## SrTiH4 (R-3m), at 4 GPa
PET-MAD-S 1.6 (machine-learned potential) results
remark: without LO-TO splitting
highest zone-center phonon frequency: 1456 cm-1

## Sc$_3$InO (Pm$\bar{3}$m, no. 221)
SevenNet-0 (machine-learned potential) results
remark: without LO-TO splitting
highest zone-center phonon frequency: 282 cm-1

## C$_5$H$_6$O$_2$ (P2$_1$/c, no. 14), under 4.5 GPa pressure
rVV10 results
remark: without LO-TO splitting
highest zone-center phonon frequency: 3183 cm-1

## MnAg$_3$ (I4/mmm, no. 139)
GGA-PBEsol results
remark: not the ground state; without LO-TO splitting
highest zone-center phonon frequency: 189 cm-1

## Mn$_2$O$_3$ (R$\bar{3}$, no. 148)
GGA-PBEsol results
remark: without LO-TO splitting
highest zone-center phonon frequency: 582 cm-1

## Li8Cu (I4/mmm)
PET-OMat-S (machine-learned potential) results
remark: without LO-TO splitting
highest zone-center phonon frequency: 369 cm-1

## NbRh$_2$ (Fd$\bar{3}$m, no. 227)
GGA-PBEsol results
remark: without LO-TO splitting
highest zone-center phonon frequency: 356 cm-1

## AuPd$_4$Sb (R$\bar{3}$m, no. 166)
GGA-PBEsol results
remark: without LO-TO splitting
highest zone-center phonon frequency: 220 cm-1

## LaSc$_3$As$_4$ (Cmmm, no. 65)
PET-OMat-S (machine-learned potential) results
remark: without LO-TO splitting
highest zone-center phonon frequency: 260 cm-1

## Sr$_2$UCdO$_6$ (Fm$\bar{3}$m, no. 225)
GGA-PBEsol results
remark: without LO-TO splitting
highest zone-center phonon frequency: 792 cm-1

## La2C2As4ClF (Pm)
PET-MAD-S 1.6 (machine-learned potential) results
remark: without LO-TO splitting
highest zone-center phonon frequency: 1129 cm-1

## Ca$_4$Hf$_3$O$_{10}$ (I4/mmm, no. 139)
GGA-PBEsol results
remark: without LO-TO splitting
highest zone-center phonon frequency: 816 cm-1

## Li$_4$UO$_5$ (I4/m, no. 87), +0.75% biaxial strain parallel to (001)
N12 results
remark: without LO-TO splitting
highest zone-center phonon frequency: 713 cm-1

## Ag$_7$Ni$_3$ (C2/m, no. 12)
PET-OMat-S (machine-learned potential) results
remark: without LO-TO splitting
highest zone-center phonon frequency: 233 cm-1

## FePt$_2$Co$_6$ (C2/m, no. 12)
MACE-MPA-0 (machine-learned potential) results
remark: without LO-TO splitting
highest zone-center phonon frequency: 220 cm-1

## TaNi$_4$ (I4/m, no. 87)
EAM (force field) results
remark: without LO-TO splitting
highest zone-center phonon frequency: 286 cm-1